First-principles data

An isolated 4.12 nm thick (001) slab of niobium arsenide [I4_1md] (thickness: 28 atomic layers, surfaces: nonequivalent, top termination: Nb) was studied in r2SCAN meta-GGA (remark: magnetic here, unlike the bulk, perhaps spuriously), where its electronic density of states at the Fermi energy, N(EF) equals 0.152 states/(eV atom).
A free-standing 0.62 nm diameter [100] nanowire of Al3Zr [I4/mmm] (D023 structure, 7 atoms per repeat, as Al5Zr2) was studied in r2SCAN meta-GGA (remark: magnetic here, unlike the bulk, perhaps spuriously), where its electronic density of states at the Fermi energy, N(EF) equals 0.515 states/(eV atom).
Within PBEsol + non-self-consistent spin-orbit coupling on rescaled r²SCAN geometries, an isolated 1.1 nm thick (100) slab of cobalt monosilicide [P2_13] (20 atomic layers thick, Co/Si termination on both sides, each cut 0.87 Å above the adjacent Co/Si layer, ordered Cl adsorption on the top side at a coverage of 5.2 atoms/nm²) (remark: functionals differ widely on its moments) is found to have a Fermi-level DOS normalized per conductor atom of 0.572 states/(eV atom).
Randomly distributed substitutional F on Si sites in titanium disilicide [Fddd] (11.9 defects per 100 lattice sites, i.e. 18% of the Si sublattice) was studied in LDA on PBEsol geometries (remark: the lattice partly rebuilt itself on relaxing), where its electronic density of states at the Fermi energy, N(EF) equals 0.49 states/(eV atom).